DFT results

crystal  symmetry  method  remark  electron effective mass m* [m_e]
monoclinic Nb$_{2}$S$_{5}$  P2$_{1}$/m  r2SCAN+D3(BJ)  doubtful  0.47
Ga2Al2As3Sb  R3m  HSE  -  0.10